DFT results

trigonal Te (space group P3121), +2.4% biaxial strain in the (0001) plane, other dimensions held / PBE+D3(BJ) / strain energy: 6.791 meV per atom / mean biaxial stress (tension positive): 1.335 GPa